Within TASK, Cd-site Ti in wurtzite cadmium sulfide (space group P63mc, no. 186) (25% Ti) is found to have a total spin moment ms of the cell of 2 μB and a max. atomic spin moment ms of 1.454 μB.
A neutral Rh interstitial in Na2LiRhCl6 (space group R3) (30-atom cell) was studied in BEEF-vdW, where its total spin moment ms of the cell equals 1 μB and its max. atomic spin moment ms equals 1.406 μB.
Within LDA, Ga substituting for Si in Bi2SiO5 (space group Cmc21) (1 in 4) is found to have a total spin moment ms of the cell of 0.999 μB and a max. atomic spin moment ms of 0.178 μB.
In-site Sn (next to 3 P and 1 Sb) in GaIn3P2Sb2 (space group P3m1, no. 156) (16.7% Sn) was studied in SOGGA (remark: doubtful), where its total spin moment ms of the cell equals 0.100 μB and its max. atomic spin moment ms equals 0.028 μB.
Br-site Te (site 1 of 2) in Cs4HBr3 (space group Cmmm, no. 65) (8.33% Te) was studied in LDA, where its total spin moment ms of the cell equals 1 μB and its max. atomic spin moment ms equals 0.723 μB.
In-site Pb in chalcopyrite silver indium telluride (1 in 8) was studied in r2SCAN+rVV10 (remark: doubtful), where its total spin moment ms of the cell equals 0.500 μB and its max. atomic spin moment ms equals 0.063 μB.
Within LDA, a neutral missing H atom in LiF2H (space group R-3m, no. 166) (32-atom cell) is found to have a total spin moment ms of the cell of 1 μB and a max. atomic spin moment ms of 0.364 μB.
Within rVV10, Br-site Te in NbOCl2Br (space group C2, no. 5) (1 in 6) is found to have a total spin moment ms of the cell of 1 μB and a max. atomic spin moment ms of 0.466 μB.
Sb substituting for Pb in Pb3Zn3V2TeO14 (space group P321) (1 in 6) was studied in PBEsol, where its total spin moment ms of the cell equals 1 μB and its max. atomic spin moment ms equals 0.143 μB.
F substituting for O in MgH6Cu3O6Cl2 (space group P-3m1) (1 in 18) was studied in N12, where its total spin moment ms of the cell equals 8 μB and its max. atomic spin moment ms equals 0.581 μB.
Within HISS, Sc-site Zr in CoSc2Mg (space group P4/mmm, no. 123) (1 in 16) is found to have a total spin moment ms of the cell of 9.133 μB and a max. atomic spin moment ms of 1.758 μB.
Mo-site Sb in MoLa2O5 (space group I4/m, no. 87) (1 in 4) was studied in TASK (remark: doubtful: the moment doesn't fit the electron count, so bands are partly filled on this k-mesh), where its total spin moment ms of the cell equals 1.796 μB and its max. atomic spin moment ms equals 0.425 μB.